Simulation summary

Task: estimate the HSE06 on r2SCAN+rVV10 geometries result for wurtzite AlN with an Y cation site fraction of 8.33% and every dopant column along c fully occupied (stress-free, Al44Y4N48 cell) (remark: this method missed its lab check).
Answer: calculated bandgap (counting any defect levels) 5.23 eV

Task: estimate the ωB97M-V//ωB97X-D3(BJ) result for the gas-phase dissociation GaH3(PMe3)⁺ (in loosely held pieces) → GaH3⁺ (as loosely held pieces) + PMe3 (remark: not checked against measurements).
Answer: ΔE<sub>diss</sub>(0 K) 3.66 eV

Q: What does DD-r2SCAN give for Rh on Ga's site in wurtzite GaN in P63mc (net spin 2 μB at charge 0 and 3 μB at charge -1) (remark: such barriers missed their lab check, and real ones can be far lower)?
A: The height of the crossing point above the initial-state minimum in the configuration coordinate diagram, electron capture at q = 0 is 0.29 eV, the E<sub>b</sub> (Marcus), electron capture, q = 0 is 0.31 eV and the nonradiative hole capture barrier in the Marcus approximation, charge state -1 before capture is 0.84 eV.

Task: estimate the DFT-r2SCAN result for oxygen diffusion along the coincidence-site-lattice interface between copper (111) and titanium-terminated TiN(111) (matched at 4:3 surface cells, rotated by 30°, TiN strained by -2.4% and -2.4%) (remark: this method missed its lab check; an idealized interface).
Answer: E<sub>m</sub> of interstitial O along [-101] 0.80 eV and E<sub>m</sub> of interstitial O along [1-21] 0.80 eV

Task: estimate the DFT-PBEsol result for Ce-doped antipolar orthorhombic Pbca ZrO<sub>2</sub> with 3.12% of the cation sites occupied by Ce (stress-free, one quasi-random Zr31CeO64 cell) (remark: not checked against measurements).
Answer: E − E_Pca2_1 -9.7 meV per formula unit

Q: What does r2SCAN+rVV10 give for polar orthorhombic (Pca21) ZrO2 with Ce on 6.25% of the cation sites ((111) film at +3% biaxial strain, one quasi-random Zr30Ce2O64 cell, uniform polarization reversal through the tetragonal structure) (remark: the tetragonal structure is distorted)?
A: The transition-state cell volume normalized per cation site is 35.41 Å³ and the calculated bandgap (at the transition state) is 2.42 eV.

Q: What does r2SCAN+rVV10 give for cation-deficient wurtzite Zn<sub>0.67</sub>Mg<sub>0.33</sub>O with 6.25% of cation sites vacant to compensate La on 12.5% of cation sites (stress-free, one quasi-random Zn23Mg16La6O48 cell, single domain) (remark: not checked against measurements)?
A: The e33 is 1.46 C/m2, the e31 is -0.11 C/m2, the e15 is -0.34 C/m2 and the e<sub>31</sub>,f is -0.85 C/m2.

Q: What does ωB97M-V//ωB97X-D3(BJ) give for the gas-phase dissociative electron attachment e⁻ + MgCp(NCO) → Mg(NCO) + Cp⁻ (remark: not checked against measurements)?
A: The 0 K thermochemical limit for the reaction is 1.87 eV.

Q: What does transition-state theory on optB88-vdW//r2SCAN+rVV10 give for the reaction O-H* + Mo(NtBu)2(NMe2)2 → O-Mo(NtBu)(NHtBu)(NMe2)2* (Mo(NtBu)2(NMe2)2 = bis(tert-butylimido)bis(dimethylamido)molybdenum) on amorphous Al2O3 with 7.2 OH per nm² (2.22 nm² cell, gas at 10 Pa) (remark: r2SCAN+rVV10 missed its lab check on sticking probabilities; a lower path may exist; a proton moves first, over the path's highest saddle; includes a surface proton's move; one patch of a glass that a learned potential made; the product can fall back, so it assumes a further step that takes 1 s; the product is barely a minimum; the slab has a lower form)?
A: The log10 of the site-normalized net reaction rate in s⁻¹ at 150 °C, with competing channels neglected is -0.4, the log10 of the site-normalized net reaction rate in s⁻¹ at 250 °C, with competing channels neglected is -4.2, the log10 of the site-normalized net reaction rate in s⁻¹ at 350 °C, with competing channels neglected is -6.8 and the log10 of the site-normalized net reaction rate in s⁻¹ at 450 °C, with competing channels neglected is -8.7.

Q: What does DFT-r2SCAN give for substitutional Sn on an Ga site with added H near the amorphous SiO<sub>2</sub>/amorphous InGaZnO<sub>4</sub> interface (2.6 Å into the amorphous InGaZnO4 from interface 1) (remark: one site in one model; not checked against measurements)?
A: The binding energy of H relative to a free H atom (positive if bound), Fermi level at the VBM of amorphous InGaZnO<sub>4</sub> is 4.28 eV, the hydrogen binding energy (positive when bound, relative to the free atom) for a midgap Fermi level in amorphous InGaZnO<sub>4</sub> is 3.52 eV and the binding energy with respect to atomic H (positive = exothermic binding) at E<sub>F</sub> = E<sub>C</sub> of amorphous InGaZnO<sub>4</sub> is 2.77 eV.

Q: What does r2SCAN+rVV10 give for an M-phase (P21/c) HfO<sub>2</sub> (101) film with 8 layers of metal ions and vacuum on both sides (with 2 H2O taken up on each face per 41 Å² cell) (remark: not checked against measurements; sensitive to the arrangement of H; the k-mesh can miss a band edge)?
A: The χ (bulk CBM, two-surface average) is 2.54 eV.

Task: estimate the PBEsol on rescaled r2SCAN geometries result for C bound to the Al vacancy in titanium aluminide (TiAl) in No. 123 (C next to 4 Ti and 1 Al, including the vacancy's formation, C taken from diamond, removed Al referred to the pure element) (remark: not checked against measurements; run without spin, though r2SCAN would give the crystal moments).
Answer: energy of solution ΔE<sub>sol</sub> (ZPE not included) 2.02 eV

Task: estimate the rev-vdW-DF2 result for RhCl<sub>2</sub>(ads) → RhCl(ads) + Cl(ads) on Rh(111) at a Si precoverage of 15.9 nm⁻² (1.01 nm² cell) (remark: this method puts whole depositions too far uphill; a bond is so stretched that an adsorbate may be little more than its pieces).
Answer: ΔE<sub>rxn</sub> (species adsorbed separately) 0.02 eV

Q: What does LAK on r2SCAN geometries give for a Zn atom (with a share of the trapped electrons; neighbours O at 1.89 and 1.97 Å; nearest metal Ga at 2.37 Å; 2.52 Å from the defect) at an O vacancy holding one H (charge -1; as H on metal; the missing O was bonded to 2 Ga and 1 Zn; nearest metals Ga at 1.8 Å, Zn at 2.0 Å, Ga at 2.4 Å, Zn at 2.5 Å and Zn at 3.1 Å) in amorphous In-Ga-Zn oxide (In:Ga:Zn = 1:3:6) (remark: such values missed their lab check; a learned potential made the glass; it may ionize in a larger cell; metals trap two of the electrons, and in HSE06 such forms are almost never as stable as charge +1)?
A: The ⁶⁷Zn quadrupolar coupling constant C_Q is 50.5 MHz and the asymmetry η<sub>Q</sub> of the quadrupole coupling tensor is 0.39.

Q: What does r2SCAN-D4//ωB97X-D3(BJ) give for the gas-phase ion-pair formation e⁻ + YI → Y⁺ + I⁻ + e⁻ (remark: not checked against measurements; a ground state's spin is unsure)?
A: The 0 K thermochemical limit for the reaction is 6.57 eV.

Q: What does PBEsol ΔSCF on r2SCAN geometries give for the P–Ga complex (P<sub>Si</sub>–Ga<sub>Si</sub>) in low quartz (silica) (charge 0, atom: O with 1 P at 1.49 Å and 1 Ga at 1.90 Å, 1.5 Å from the defect) (remark: such values missed their lab check)?
A: The E<sub>B</sub>(O 1s) − E<sub>B</sub>(O 1s, perfect crystal) is 0.28 eV.

Q: What does transition-state theory on r2SCAN+rVV10 give for MoCl5 adsorbed on Si(100) (2×1) reconstructed surface with every dimer atom capped by one H (1.18 nm² cell, gas at 10 Pa) (remark: not checked against measurements)?
A: The log10(θ) at adsorption-desorption equilibrium for the intact molecule, 250 °C, reactions ignored is -6.2.

Q: What does ωB97M-V without VV10//ωB97X-D3(BJ) give for gaseous GaMe2Br (name: bromodimethylgallium)?
A: The net dipole moment is 2.90 D.

Q: What does optB88-vdW//rev-vdW-DF2 give for CoAl(110) slab with Al/Co termination and a CH<sub>2</sub>CHCH<sub>2</sub> adsorbate layer (0.91 nm² cell) (remark: not checked against measurements; lies above a mixture of thinner and denser layers in rev-vdW-DF2)?
A: The average formation energy per adsorbate at a coverage of 5.5 nm⁻², relative to gas-phase CH<sub>4</sub> and H<sub>2</sub> is 2.74 eV.

Q: What does r2SCAN-D4//ωB97X-D3(BJ) give for the product complex (PC) for the ligand exchange TaF<sub>5</sub>(g) + Al(C<sub>2</sub>H<sub>5</sub>)<sub>3</sub>(g) → Ta(C<sub>2</sub>H<sub>5</sub>)F<sub>4</sub>(g) + Al(C<sub>2</sub>H<sub>5</sub>)<sub>2</sub>F(g) (singlet) (remark: not checked against measurements)?
A: The relative enthalpy at 298 K (vs. separated reactants) is -172.3 kJ mol⁻¹.

Task: estimate the rev-vdW-DF2 result for CH<sub>3</sub>CH* → CH<sub>3</sub>* + CH* on Ir(111) (remark: this method missed its lab check).
Answer: E<sub>a</sub> from the adsorbed reactant 0.89 eV

Task: estimate the DFT-r2SCAN result for an O atom (bonded to 1 Ga and 2 Zn; 3.40 Å from the defect) at interstitial H (charge -1; as a hydroxyl; nearest metals Zn at 2.4 Å, Zn at 2.4 Å, Zn at 2.6 Å, Zn at 2.6 Å and Zn at 2.7 Å) in amorphous gallium zinc oxide with an atomic Ga:Zn ratio of 1:5 (remark: not checked against measurements; a learned potential made the glass; metals trap two of the electrons, and in HSE06 such forms are almost never as stable as charge +1; includes a lasting rearrangement of the glass; without the cell's charged background, about 0.2 eV higher per unit of positive charge; with the core hole its sign may differ).
Answer: initial-state O 1s binding energy relative to the average for oxygen in the defect-free film -0.14 eV and O 1s binding energy shift in the initial-state approximation, relative to the same atom without the defect -0.01 eV

Q: What does HSE06 ΔSCF on r2SCAN geometries give for an O atom (neighbours Ga at 1.88 Å (which has 4 O), In at 2.22 Å (6 O), In at 2.28 Å (5 O), In at 2.31 Å (6 O)) in amorphous phase of InGaZnO<sub>4</sub> (3 K/ps quench) (defect-free, quenched sample 2) (remark: not checked against measurements; a learned potential made the glass)?
A: The core-electron binding energy shift ΔCEBE of O 1s from the O mean in the defect-free film is 0.05 eV.

Q: What does ωB97X-D3(BJ) give for the reactant complex for HN(CH<sub>3</sub>)<sub>2</sub> + cyclo[OSiH<sub>2</sub>OSiH<sub>2</sub>OSiH<sub>2</sub>OSiH<sub>2</sub>] → CH<sub>3</sub>N(CH<sub>3</sub>)SiH<sub>2</sub>OSiH<sub>2</sub>OSiH<sub>2</sub>OSiH<sub>2</sub>OH in the gas phase (singlet; second reactant: a molecular model of a siloxane ring of four Si; surface modeled: silica)?
A: The entropy with respect to the infinitely separated reactants (298 K, 1 bar) is -171.5 J/(mol K) and the Hirshfeld charge of the first reactant fragment is 0.26 e.

Task: estimate the LAK on r2SCAN geometries result for an O atom (bonded to 3 In; 3.07 Å from the defect) at an O vacancy holding one H (charge +1; as H on metal; the missing O was bonded to 3 In; nearest metals In at 2.1 Å, In at 2.2 Å, In at 2.3 Å, In at 3.5 Å and In at 3.8 Å) in amorphous In-Ga-Zn oxide (In:Ga:Zn = 10:1:1) (remark: such values missed their lab check; a learned potential made the glass).
Answer: ¹⁷O NMR quadrupolar coupling parameter C_Q 5.85 MHz

Q: What does rev-vdW-DF2 give for the elementary step NH* + O* → OH* + N* on NiSi<sub>2</sub>(111) with Si termination (remark: this method missed its lab check; a lower minimum lies just before the saddle; the top lies below the separated reactants or products)?
A: The E<sub>act</sub> vs. separately adsorbed reactants is -0.11 eV.

Task: estimate the RPBE result for Ge1 Ni2 Sr1 in No. 194.
Answer: a-axis lattice constant 4.1803 angstrom and length of lattice vector c 10.6895 angstrom

Task: estimate the ωB97M-V/SMD//B3LYP-D4 with no outer waters result for [Ce(HO<sub>2</sub>)<sub>2</sub>(H<sub>2</sub>O)<sub>5</sub>]+ (solvent: water) (distorted tricapped trigonal prismatic, doublet, ligand bound by 2 O and 2 OH, protonated at coordinated O ×2; ligand, in any protonation state: peroxide).
Answer: HOMO energy -8.182 eV, LUMO eigenvalue (state may have diffuse character) 0.382 eV, gas-to-solution transfer energy (continuum solvent model) -428.4 kJ mol⁻¹ and dipole moment relative to the centre of mass 9.21 D

Task: estimate the scalar-relativistic r2SCAN result for the isolated neutral I–Ba diatomic system (lowest electronic state found, spin-unrestricted).
Answer: net number of unpaired electrons at 2.6 Å 1

Q: What does RPBE on rescaled r2SCAN geometries give for a free-standing 0.83 nm diameter [2-1-10] nanowire of MoP in P-6m2 (12 atoms per repeat, as Mo6P6) (remark: not checked against measurements)?
A: The formation energy per atom relative to the parent bulk crystal at 0 K is 0.900 eV atom⁻¹ and the excess energy normalized by the nominal surface area at 0 K is 2.04 J/m^2.

Task: estimate the DFT-r2SCAN result for an O atom (bonded to 1 In, 1 Ga and 1 Zn; 3.30 Å from the defect) at an O vacancy (charge 0; the missing O was bonded to 2 In and 2 Zn; nearest metals In at 1.8 Å, Zn at 2.0 Å, Zn at 2.1 Å, In at 2.4 Å and Zn at 3.2 Å) in amorphous In-Ga-Zn oxide (In:Ga:Zn = 3:1:1) (remark: such values missed their lab check; a learned potential made the glass).
Answer: ¹⁷O NMR quadrupolar coupling parameter C_Q -3.34 MHz and asymmetry η<sub>Q</sub> of the quadrupole coupling tensor 0.80

Task: estimate the r2SCAN+rVV10 result for one Au atom on free-standing monolayer h-BN with a four-atom hole (one N and its three neighbours) (where it lands, in a periodic sheet of 68 atoms).
Answer: E<sub>HOMO</sub> vs. vacuum level on the side with the atom -6.01 eV and lowest unoccupied level relative to vacuum on the atom side -5.16 eV